Calculated properties

orthorhombic SnCdCu2Se2Te2 (Fmm2) by r2SCAN meta-GGA → lowest optical-branch frequency at the BZ center (negative for an imaginary mode) 44.67 cm^-1, lattice thermal conductivity at room temperature, averaged over x, y and z 4.054 W/(m K), direction-averaged lattice contribution to the thermal conductivity at room temperature with every element isotopically pure 4.090 W/(m K)
tetragonal In2MgGeN4 (I-42m) by RPA@r²SCAN → heat of formation -0.33 eV atom⁻¹
trigonal Zr3SSeTe4 (P3m1), +2% isotropic strain within the (0001) plane by EV93 → electronic DOS in a window of about ±0.2 eV centered on the Fermi energy 0.145 states/eV per atom
tetragonal SnPdMg5 (P4/mmm) by rev-vdW-DF2 → electronic DOS in a window of about ±0.2 eV centered on the Fermi energy 0.269 states/eV per atom
monoclinic ZrNa2Se3 (C2/m) by evGW0@r²SCAN → calculated band gap Eg 2.54 eV
trigonal WAlCN (P3m1) by PET-OMat-S (machine-learned potential) → lowest optical-branch frequency at the BZ center (negative for an imaginary mode) 114.6 cm^-1
orthorhombic ZnMgTe2 (Pmc21), +1.2% isotropic strain within the (100) plane by r2SCAN meta-GGA → atomic volume 31.6 Å³/atom
orthorhombic PtSrSiGe2 (Fmm2) by r2SCAN meta-GGA → a-axis lattice constant 6.308 Å, b-axis lattice constant 6.313 Å, lattice parameter c 9.961 Å, crystal density 7.636 g/cc, mean distance to the closest neighbouring atom 2.619 Å, avg. distance from Ge to its 4 NNs 2.586 Å